First-principles data

| Compound | Symmetry | Case | Method | Result |
|---|---|---|---|---|
| Ge7Sn | P-43m | - | MACE-MPA-0 (machine-learned potential) | bulk elastic modulus 65 GPa |
| TaNb4VC3 | Cm | - | SevenNet-0 (machine-learned potential) | ΔE_f -0.50 eV/atom |
| CuVO3 | Im-3 | - | r2SCAN | n(589 nm) 1.473; n(193 nm) 1.575 |
| SnSi3O8 | C2 | +4.5% biaxial strain in the (001) plane | MACE-MPA-0+D3(BJ) (machine-learned potential) | atomic volume 16.5 Å³ per atom |